Simulation summary

NaScS₂ (No. 166) by r2SCAN => ρ_calc 2.73 g/cm^3, E_compound − E_competing phases -168 meV atom⁻¹, cohesive energy 4.77 eV per atom
TiN: the TiN(001) surface with 1 Cl and 2 H added, and 1 N removed, structure 0fa30d by PBEsol => energy relative to the starting structure -0.39 eV
AgTi₂TaS₆ (No. 162) by r2SCAN+rVV10 => average volume per atom 19.4 Å³/atom
Ac₂SbO₂ (No. 64) by r2SCAN => total magnetic moment per atom 0.00 Bohr magnetons per atom
HgTi(AsO4)2 (C2/m), (10-1) surface by band alignment (HSE06, as a correction to r2SCAN+rVV10) => HSE06 carrier barrier min(ΔE_c, ΔE_v) from Si -1.13 eV, ΔE_c vs Si (HSE06) -1.13 eV, HSE06 valence band offset E_v(Si) − E_v(material) 4.05 eV
CsPd₃Hg₅ (No. 191) by r2SCAN => ρ_calc 11.23 g/cm^3, E_compound − E_competing phases -28 meV atom⁻¹, cohesive energy 1.97 eV per atom, electronic DOS g(E_F) 0.23 per eV per atom
Zr2Sn2C (R-3m) by PBE => enthalpy of formation -0.60 eV per atom
Cu₇Zn₄S₈ (No. 160) by r2SCAN => total magnetic moment per atom 0.00 Bohr magnetons per atom
PbSi₂O₆ (No. 162) by r2SCAN+rVV10 => enthalpy of formation -2.35 eV per atom
Ba2YNbO6 (Fm-3m), (100) surface, another cut by r2SCAN => surface energy σ 1.29 J/m2
Lu₃Pd₄ (No. 148), interstitial hydrogen atom by r2SCAN => H–host binding energy for a single guest atom 0.04 eV, effective volume of one added hydrogen atom 2.4 Å^3, Δμ_tot of the cell upon incorporation of a single H atom 0.00 μ_B
URuAl (No. 189) by r2SCAN => average volume per atom 18.4 Å³/atom